First-principles data

## CaPtSn (Pnma)
r2SCAN results
density: 8.75 g/cm³
energy above competing phases: -81 meV/atom
cohesive energy: 4.68 eV/atom
states at Fermi level: 0.38 per eV per atom

## CuVO4 (Imma)
r²SCAN+U results
density: 4.54 g/cm³
energy above competing phases: 76 meV/atom

## Li5 N3 Ni1 (Cm)
r2SCAN results
density: 2.63 g/cm³
cohesive energy: 3.30 eV/atom

## CsRb2(BF4)F2 (Cm)
r2SCAN results
density: 3.55 g/cm³
cohesive energy: 4.41 eV/atom